Calculated properties

r2SCAN+rVV10 gives Zr2SnSe6 in P-31m, #162 an atomic volume of 26.2 A^3/atom.